Computed values

At the r2SCAN level, Sc substituting for Nb (site 2 of 3) in Nb5Ir4Zn (P4/mmm) (1 in 20) shows a substitution energy of -0.10 eV.

At the r2SCAN level, the point defect Cd_Al in rhombohedral AlTi3C (R-3m, rhombohedral) (1 of 7 replaced) shows a lattice constant a of 5.904 Å, a lattice constant c of 7.228 Å, a mean distance from the doped site to its 12 nearest neighbours of 2.998 Å and a change in volume per atom of 0.522 %.

At the PBEsol level, the point defect Mg_Zn (next to 8 Ca) in monoclinic Zn5AuCa6 (C2/m, monoclinic) (1 of 15 replaced) shows a substitution energy of 0.34 eV.

At the vdW-DF-cx level, orthorhombic Ga4InAlRb4 (Imm2, orthorhombic) (remark: doubtful: it includes the strain energy of another functional's geometry) shows an energy of mixing from Rb4Al5In and Rb4InGa5 in the Imm2 structure of -10.67 meV/atom.

At the rev-vdW-DF2 level, orthorhombic Sn2PbS2Se (Cmc21, orthorhombic) (remark: doubtful) shows a hole mass (harmonic mean over directions) of 0.509 m_e.

According to r2SCAN, the (100) tetragonal Ta3Si surface (I-4, tetragonal) (d_slab = 10.2 Å) has a surface energy of 2.90 J/m².

According to LC-ωPBE, B1 yttrium(III) nitride has a calculated band gap of 5.80 eV. When it is measured, the band gap is 1.5 eV.

According to r2SCAN+rVV10, the point defect Li_As (8-fold site) in monoclinic niobium diarsenide (C2/m, monoclinic) (1 of 24 replaced) has a calculated gap between filled and empty levels of 0.000 eV.